Calculations on B19 AuTi martensite (biaxial ε∥ = +0.5%, (001) plane) with r²SCAN yield a longest Au bond length in the first coordination shell of 2.976 angstrom and a strain perpendicular to the (001) plane of -0.459 %. Calculations on AgAuCl4 (space group C2/c) (-1% biaxial strain in the (001) plane) with r²SCAN+D3(BJ) yield a longest Au bond length in the first coordination shell of 2.309 angstrom and a strain perpendicular to the (001) plane of 1.240 %. Calculations on monoclinic Au2Pt (space group #12) (uniaxial strain ε = -1.2% along [100]) with r²SCAN yield a longest Au bond length in the first coordination shell of 2.906 angstrom and a mean lateral strain ε_lat of 0.599 %. Calculations on triclinic Au2CuGa3Sn3Zr3 (space group #2) (biaxial ε∥ = -2%, (010) plane) with r²SCAN yield a longest Au bond length in the first coordination shell of 3.104 angstrom and a strain perpendicular to the (010) plane of 2.445 %.